Simulation summary

We ran r²SCAN on NbCoB (space group I4/mmm) and found that its largest site-resolved magnetic moment is 0.90 Bohr magnetons, its net magnetization is 0.00 T, its absolute spin polarisation at the Fermi level is 0.0 % and its lowest energy among non-FM spin configurations, referenced to FM is -9 meV per magnetic atom.